(100) CaIrSi3 surface (I4mm); DFT (r2SCAN); specific surface energy 1.2 J m-2
(001) GeIrS surface (Pca2_1); r2SCAN+rVV10; specific surface energy 1.0 J m-2
Ba3Ir2Ga (Cm), (001) surface; DFT (r2SCAN); specific surface energy 0.2 J m-2
(103) BaNi2Si2 surface (I4/mmm), no spin; DFT (r2SCAN); specific surface energy 0.8 J m-2
LiY2Ru (Fm-3m), (111) surface, another cut; r2SCAN+rVV10; specific surface energy 1.2 J m-2
(001) AlMo6S8 surface (P1); DFT (r2SCAN); specific surface energy 0.4 J m-2
(010) LiRu2Al3 surface (Cmmm); r2SCAN+rVV10; specific surface energy 2.0 J m-2
(100) CsPaO3 surface (Pm-3m), another cut; DFT (r2SCAN) (remark: may be polar); specific surface energy 1.2 J m-2
(010) marcasite-type copper diselenide surface; DFT (r2SCAN); specific surface energy 0.2 J m-2
(0001) molybdenum dinitride surface (P6_3/mmc); DFT (r2SCAN); specific surface energy 2.1 J m-2
(110) δ′-LiAl3 surface (Pm-3m); r2SCAN+rVV10; specific surface energy 1.1 J m-2
(112) YNi2Ge2 surface (I4/mmm), no spin; DFT (r2SCAN); specific surface energy 1.5 J m-2